InHf4S8 in P-3m1 by r2SCAN -> bulk modulus 27 GPa
MoVO3 in R-3 by r²SCAN+U -> bulk modulus 210 GPa
Sn3Cu5PtLi3 in Cmc21 by r2SCAN -> bulk modulus 92 GPa
Al4CuPtNa2Si2 in I4/mmm by r2SCAN -> bulk modulus 62 GPa
NiY3Si3 in Imm2 by r2SCAN -> bulk modulus 96 GPa
Al5GeSe4 in P-3m1 by r2SCAN -> bulk modulus 23 GPa
Al7ZnRu5 in P4/nmm by r2SCAN -> bulk modulus 187 GPa
Na2Pd2Sb in Cmce by r²SCAN+rVV10 -> bulk modulus 43 GPa
InY7N7 in P4/mmm by PBEsol -> bulk modulus 131 GPa
CuScHf3Ge4Se12 in P21 by r²SCAN+D4 -> bulk modulus 27 GPa
AuMnMgTe6 in Pca21 by r2SCAN -> bulk modulus 44 GPa
Ba5Sr2O9 in I4/mmm by r2SCAN -> bulk modulus 74 GPa
Ta2Pd3Te5 in Pnma by r²SCAN+rVV10 -> bulk modulus 39 GPa
TiTaRu2 in Fm-3m by r2SCAN -> bulk modulus 251 GPa
ZnHf2Ge3Se in P4/nmm by r2SCAN -> bulk modulus 117 GPa
Ni3Pt6InSn2Sb6 in Cmcm by r2SCAN -> bulk modulus 136 GPa